{"formula": "ZnPt2In3", "sg": "R3m, no. 160", "xc": "DFT (PBE)", "enthalpy of formation [eV atom⁻¹]": -0.42}
{"formula": "ordered W0.5Mo0.5S2", "sg": "Pmn21, no. 31", "xc": "DFT (LDA)", "enthalpy of formation [eV atom⁻¹]": -0.89}
{"formula": "AuCu5Sn4Bi2", "sg": "Cm, no. 8", "xc": "DFT (LDA)", "remark": "doubtful: it includes the strain energy of another functional's geometry", "enthalpy of formation [eV atom⁻¹]": -0.02}
{"formula": "ordered MgTe0.25Se0.25S0.5", "sg": "Cm, no. 8", "xc": "revPBE", "enthalpy of formation [eV atom⁻¹]": -1.21}
{"formula": "Ta2Se", "sg": "P4/nmm", "xc": "PBE+D3(BJ)", "enthalpy of formation [eV atom⁻¹]": -0.46}
{"formula": "AlTaO4", "sg": "Cmc21, no. 36", "xc": "SevenNet-0 (machine-learned potential)", "enthalpy of formation [eV atom⁻¹]": -2.75}
{"formula": "SbNbAs2Br2", "sg": "P-6m2, no. 187", "xc": "DFT (LDA)", "remark": "doubtful: it includes the strain energy of another functional's geometry", "enthalpy of formation [eV atom⁻¹]": -0.26}
{"formula": "Pb2VReO6", "sg": "C2/m, no. 12", "xc": "PBE+U", "enthalpy of formation [eV atom⁻¹]": -1.88}
{"formula": "Bi4PO4I", "sg": "C2/m", "xc": "DFT (PBEsol)", "enthalpy of formation [eV atom⁻¹]": -0.89}
{"formula": "Cs2TeBrF6", "sg": "Fm-3m, no. 225", "xc": "DFT (r2SCAN)", "enthalpy of formation [eV atom⁻¹]": -2.26}
{"formula": "TiSSe", "sg": "P-3m1, no. 164", "xc": "PBE+D3(BJ)", "enthalpy of formation [eV atom⁻¹]": -1.28}
{"formula": "CaPbTi2O6", "sg": "P4mm", "xc": "DFT (PBEsol)", "enthalpy of formation [eV atom⁻¹]": -2.82}
{"formula": "Ag2Cu3InSn2", "sg": "Pm, no. 6", "xc": "MACE-MPA-0 (machine-learned potential)", "enthalpy of formation [eV atom⁻¹]": 0.07}
{"formula": "CSi3", "sg": "C2, no. 5", "xc": "r2SCAN+rVV10", "remark": "doubtful: it includes the strain energy of another functional's geometry", "enthalpy of formation [eV atom⁻¹]": 0.43}
{"formula": "ordered Hf0.5Ti0.5NbO4", "sg": "Cmm2, no. 35", "xc": "MACE-MPA-0 (machine-learned potential)", "enthalpy of formation [eV atom⁻¹]": -2.99}
{"formula": "Zr2CN", "sg": "P4/mmm, no. 123", "case": "P4/mmm configuration, 22% heteroatomic pairs", "xc": "DFT (LDA)", "remark": "doubtful: it includes the strain energy of another functional's geometry", "enthalpy of formation [eV atom⁻¹]": -1.71}
{"formula": "SnSi5Ge6", "sg": "Cm, no. 8", "xc": "SevenNet-l3i5 (machine-learned potential)", "enthalpy of formation [eV atom⁻¹]": 0.04}
{"formula": "ordered Zr0.25Hf0.75Si0.5Ge0.5", "sg": "Pm, no. 6", "xc": "DFT (PBE)", "remark": "doubtful: it includes the strain energy of another functional's geometry", "enthalpy of formation [eV atom⁻¹]": -0.74}
{"formula": "CaI2", "case": "2D form", "xc": "DFT (PBE)", "enthalpy of formation [eV atom⁻¹]": -1.92}
{"formula": "ordered Ti0.5Hf0.5C", "sg": "P63mc, no. 186", "xc": "PET-OMat-S (machine-learned potential)", "enthalpy of formation [eV atom⁻¹]": -0.40}
{"formula": "TaTiSi2", "sg": "R-3m, no. 166", "xc": "DFT (r2SCAN)", "remark": "doubtful: it includes the strain energy of another functional's geometry", "enthalpy of formation [eV atom⁻¹]": -0.28}
{"formula": "RuPdNi2Si8", "sg": "P4/mmm", "xc": "DFT (PBE)", "enthalpy of formation [eV atom⁻¹]": -0.33}
{"formula": "TaAl", "sg": "P-6m2", "lab value": "TaAl (phase not stated): formation enthalpy = -19.2 kcal/mol (298 K)", "xc": "DFT (PBE)", "enthalpy of formation [eV atom⁻¹]": -0.19}
{"formula": "SnGeSe4", "sg": "C2", "xc": "PET-OMat-S (machine-learned potential)", "remark": "doubtful: it includes the strain energy of another functional's geometry", "enthalpy of formation [eV atom⁻¹]": -0.20}